DFT results

Calculations on Rb3Ce3ThSe8 (R-3m) with HSE yield a calculated bandgap energy of 3.02 eV.